Calculated properties

Within B3LYP-D4/C-PCM, the first transition state in the aqueous oxidation of the Zn-Se bond of Zn(OH)(H2O)2-SeH (a cluster model of ZnSe) by H2O2 (3 further explicit waters, etchant at 1 mol/L, multistep oxidation; at this point: Zn-O forms) is found to have an interatomic distance r(Zn-Se) for the bond to the departing group of 2.390 Å, a magnitude of the imaginary vibrational frequency of 81 cm⁻¹, a length of the forming Zn–O bond of 2.960 Å and an angle of the bond being formed to the leaving-group bond of 86 deg.